We ran RPBE on rescaled r2SCAN geometries on Cl at a vacancy trap on the C sublattice of Ti2AlC (titanium aluminum carbide) (P63/mmc) (remark: not checked against measurements) and found that its log10 of the vacancies per host atom needed to trap half of the Cl (100 °C) is -28.7, its log10 of the vacancies per host atom needed to trap half of the Cl (400 °C) is -16.0 and its log10 of the vacancies per host atom needed to trap half of the Cl (800 °C) is -10.1.
We ran RPBE on rescaled r2SCAN geometries on Cl at a vacancy trap on the C sublattice of vanadium aluminium carbide (P63/mmc) (remark: not checked against measurements) and found that its log10 of the vacancies per host atom needed to trap half of the Cl (100 °C) is -24.2, its log10 of the vacancies per host atom needed to trap half of the Cl (400 °C) is -13.6 and its log10 of the vacancies per host atom needed to trap half of the Cl (800 °C) is -8.6.